Co2Pd7Te6 (space group C2), double counting: fixed, bands: r2scan, kelvin: 600 / r2SCAN+DMFT at 600 K with a fixed double counting, paramagnetic / max. long-lived local moment mz (DMFT, PM phase): 0.82 Bohr magnetons / maximum instantaneous local moment along a single axis (DMFT): 1.60 Bohr magnetons
TiCo2As (space group Fm-3m), (331) surface / DFT (r2SCAN) / surface formation energy: 1.27 J/m^2
(201) BaSr3Ag4Bi4 surface (space group C2/m, No. 12) / r2SCAN+rVV10 / work function: 2.98 eV
Ti3CrGe8 (space group C222) / DFT (PBEsol) / mass density: 7.14 g/cm^3 / energy above the convex hull of competing phases: 39 meV atom⁻¹ / electronic density of states at the Fermi level N(EF): 0.45 per eV per atom
Er2O2(SeO4) (space group I41/acd, No. 142) / r2SCAN+rVV10 (remark: 4f moments left out) / net magnetic moment μ: 0.00 μB/atom
Ba4YZnRuMoO12 (space group Pmmn) / r2SCAN+U+rVV10 / energy gain ΔE of the spin-spiral (SS) state vs. the lowest collinear state: 1.6 meV per magnetic atom / turn angle per unit length of the magnetic spiral: 173 ° per nm / spin-spiral wavelength λ: 21 Å / departure from collinearity between the closest mutually rotated neighbouring moments in the spiral: 80 °
spinel LiV2O4 / DFT (r2SCAN) / mass density: 4.15 g/cm^3 / energy above the convex hull of competing phases: 12 meV atom⁻¹ / crystal binding energy relative to isolated atoms: 5.80 eV per atom / electronic density of states at the Fermi level N(EF): 0.15 per eV per atom
La5PtGa3P (space group Imm2, No. 44) / DFT (r2SCAN) / formation energy per atom: -0.98 eV per atom
Fe4Al2GeSi (space group P4/mmm, No. 123) / DFT (r2SCAN) / cell volume per atom: 11.0 Å³ per atom
Li4CaTeI4 (space group P3m1) / DFT (r2SCAN) / calculated energy band gap: 3.24 eV
MnNbN (space group P4/nmm), double counting: following, bands: pbesol, kelvin: 600 / PBEsol+DMFT at 600 K / magnetic-ion contribution to the states at the poorer edge of the DMFT gap (0 if there is no gap or a wide band sets it): 0.00 %
NaRaP (space group P63/mmc) / r2SCAN, harmonic / lowest zone-centre optical mode frequency calculated with r2SCAN (negative if imaginary): 34 cm^-1 / highest zone-centre mode frequency from r²SCAN, neglecting LO–TO splitting: 241 cm^-1 / r2SCAN minimum phonon frequency ω_min over cell-doubling modes (< 0 if imaginary): -24 cm^-1 / most negative vibrational frequency with the r2SCAN meta-GGA (0 if all frequencies are real): -24 cm^-1 / max. phonon freq. (r2SCAN): 286 cm^-1
Ti2O3 (space group Cc, No. 9) / r2SCAN+U / maximum altermagnetic splitting ΔE_max: 0.08 eV / mean altermagnetic spin-splitting energy ⟨ΔE⟩: 0.018 eV / E(lowest non-altermagnetic order) − E(lowest altermagnetic order): 5.0 meV per magnetic atom
Y4CoPd3Sb4 (space group P-43m) / r2SCAN+rVV10 / mass density: 7.37 g/cm^3 / energy above the convex hull of competing phases: 77 meV atom⁻¹ / crystal binding energy relative to isolated atoms: 4.99 eV per atom / electronic density of states at the Fermi level N(EF): 0.28 per eV per atom
(001) Rb3Mg4Ga4NOF24 surface (space group Cm, No. 8) / DFT (r2SCAN) / surface formation energy: 0.41 J/m^2
Pt3CTe (space group P21/c, No. 14) / r2SCAN+rVV10 / mass density: 13.43 g/cm^3 / energy above the convex hull of competing phases: 96 meV atom⁻¹ / crystal binding energy relative to isolated atoms: 5.77 eV per atom / electronic density of states at the Fermi level N(EF): 0.65 per eV per atom